Relaxed structures from a DFT study of the aqueous equilibrium [Ru(C2H4NO2)2(H2O)2]⁺ + C2H4NO2⁻ ⇌ [Ru(C2H4NO2)3] + 2 H2O; ligand, in any protonation state: glycinate

They can include metastable forms and fragments. Learned potentials proposed many of the starting structures.

A dissolved species (6 C, 12 H, 3 N, 6 O and 1 Ru atoms, doublet), relaxed in B3LYP-D4 in a continuum of water:
28
pbc="F F F"
Ru -0.263 0.022 0.045
N 0.173 0.628 -1.939
C 0.989 1.861 -1.875
C 0.806 2.599 -0.553
O 0.282 1.92 0.432
O 1.176 3.766 -0.43
H 0.649 -0.075 -2.51
H -0.712 0.822 -2.415
H 2.054 1.589 -1.936
H 0.77 2.543 -2.709
N 1.685 -0.788 0.194
C 1.738 -2.068 -0.551
C 0.364 -2.73 -0.59
O -0.637 -1.959 -0.309
O 0.246 -3.92 -0.897
H 2.405 -0.152 -0.16
H 1.916 -0.952 1.178
H 2.028 -1.864 -1.593
H 2.479 -2.756 -0.121
N -0.857 -0.361 2.032
C -2.155 0.308 2.273
C -2.913 0.575 0.976
O -2.216 0.548 -0.123
O -4.115 0.847 0.999
H -0.955 -1.373 2.159
H -0.173 -0.053 2.729
H -1.971 1.291 2.733
H -2.792 -0.269 2.959

A dissolved species (6 C, 14 H, 3 N, 7 O and 1 Ru atoms, doublet), relaxed in B3LYP-D4 in a continuum of water:
31
pbc="F F F"
Ru -0.068 -0.196 0.47
N -1.673 0.943 -0.318
C -2.927 0.471 0.315
C -2.674 -0.221 1.649
O -1.461 -0.648 1.865
O -3.595 -0.402 2.446
H -1.538 1.937 -0.11
H -1.757 0.878 -1.335
H -3.646 1.29 0.455
H -3.396 -0.279 -0.34
N 1.429 0.356 -0.93
C 1.134 1.317 -2.016
C 0.926 2.773 -1.583
O 0.687 3.582 -2.504
O 1.025 3.089 -0.354
H 2.246 0.687 -0.404
H 1.746 -0.512 -1.373
H 0.24 0.978 -2.558
H 1.966 1.318 -2.738
N 1.296 -1.544 1.355
C 1.313 -2.799 0.566
C 0.126 -2.902 -0.385
O -0.538 -1.8 -0.622
O -0.151 -3.967 -0.932
H 2.248 -1.182 1.455
H 0.969 -1.738 2.306
H 2.216 -2.82 -0.063
H 1.337 -3.685 1.214
O 0.498 1.498 1.528
H 0.763 2.202 0.82
H 1.258 1.376 2.119

A dissolved species (6 C, 12 H, 3 N, 6 O and 1 Ru atoms, doublet), relaxed in B3LYP-D4 in a continuum of water:
28
pbc="F F F"
Ru 0.053 0.046 0.179
N -2.052 -0.161 0.008
C -2.689 1.051 0.578
C -1.719 2.222 0.685
O -0.446 1.94 0.617
O -2.135 3.364 0.878
H -2.382 -0.992 0.506
H -2.356 -0.284 -0.961
H -3.567 1.359 -0.006
H -3.027 0.835 1.602
N 2.096 0.372 0.584
C 2.44 -0.337 1.838
C 1.216 -0.583 2.714
O 0.053 -0.503 2.132
O 1.348 -0.888 3.9
H 2.266 1.376 0.694
H 2.713 0.06 -0.17
H 2.847 -1.328 1.587
H 3.203 0.202 2.417
N 0.161 0.378 -1.904
C 0.04 -0.913 -2.621
C 0.513 -2.071 -1.747
O 0.595 -1.818 -0.481
O 0.764 -3.173 -2.244
H 1.056 0.819 -2.135
H -0.564 1.025 -2.228
H -1.021 -1.097 -2.85
H 0.594 -0.902 -3.57

A dissolved species (6 C, 12 H, 3 N, 6 O and 1 Ru atoms, doublet), relaxed in B3LYP-D4 in a continuum of water:
28
pbc="F F F"
Ru 0.082 0.052 0.149
N -1.408 1.415 -0.473
C -2.006 2.022 0.738
C -1.073 1.949 1.942
O -0.114 1.068 1.888
O -1.266 2.662 2.928
H -0.989 2.146 -1.054
H -2.141 0.986 -1.044
H -2.909 1.456 1.012
H -2.304 3.066 0.567
N 1.448 -1.31 1.017
C 0.675 -2.308 1.794
C -0.79 -2.365 1.375
O -1.504 -3.305 1.723
O -1.246 -1.358 0.681
H 2.024 -1.788 0.318
H 2.108 -0.827 1.632
H 1.114 -3.312 1.717
H 0.681 -2.021 2.857
N 0.409 -0.8 -1.754
C 0.99 0.221 -2.659
C 1.777 1.262 -1.869
O 1.492 1.334 -0.609
O 2.598 1.995 -2.431
H -0.474 -1.145 -2.142
H 1.03 -1.614 -1.709
H 1.626 -0.237 -3.429
H 0.171 0.755 -3.165

A dissolved species with 12 outer waters (6 C, 36 H, 3 N, 18 O and 1 Ru atoms, doublet), relaxed in B3LYP-D4 in a continuum of water:
64
pbc="F F F"
Ru -0.716 -0.962 0.315
N -1.425 0.958 -0.216
C -2.14 1.506 0.954
C -1.569 0.963 2.255
O -0.977 -0.194 2.183
O -1.707 1.568 3.323
H -0.641 1.593 -0.43
H -2.044 0.958 -1.029
H -3.193 1.184 0.921
H -2.123 2.604 0.969
N -0.21 -2.876 1.065
C -1.461 -3.558 1.46
C -2.683 -2.977 0.76
O -3.747 -3.587 0.719
O -2.545 -1.777 0.248
H 0.288 -3.428 0.355
H 0.417 -2.81 1.87
H -1.417 -4.639 1.269
H -1.629 -3.415 2.538
N -0.237 -1.594 -1.632
C 0.826 -0.732 -2.184
C 1.704 -0.195 -1.07
O 1.206 -0.253 0.116
O 2.817 0.303 -1.312
H -1.077 -1.544 -2.221
H 0.094 -2.567 -1.63
H 1.439 -1.263 -2.927
H 0.374 0.139 -2.678
O -0.522 5.152 1.116
H -1.104 5.685 0.554
H -1.095 4.853 1.867
O -2.096 4.292 3.197
H -1.994 3.313 3.28
H -1.811 4.65 4.051
O -1.946 1.175 -3.906
H -1.183 1.643 -3.496
H -2.231 0.486 -3.276
O -3.131 -0.938 -2.362
H -3.89 -1.331 -2.818
H -3.177 -1.267 -1.44
O 2.786 1.73 -3.704
H 2.794 1.12 -4.457
H 2.897 1.155 -2.913
O 0.596 -1.61 3.931
H -0.031 -1.015 3.459
H 0.704 -1.225 4.813
O 0.574 3.081 -0.337
H 1.49 2.926 -0.011
H 0.204 3.827 0.192
O 2.75 -1.256 2.189
H 2.273 -0.765 1.487
H 2.056 -1.424 2.867
O 3.161 2.407 0.455
H 3.184 1.625 -0.144
H 3.838 3.009 0.112
O 1.443 -3.983 -1.156
H 2.216 -3.783 -0.57
H 1.443 -4.945 -1.266
O 0.218 2.711 -3.048
H 0.337 2.887 -2.085
H 1.089 2.361 -3.34
O 3.489 -3.298 0.527
H 3.213 -2.615 1.192
H 3.83 -4.039 1.048
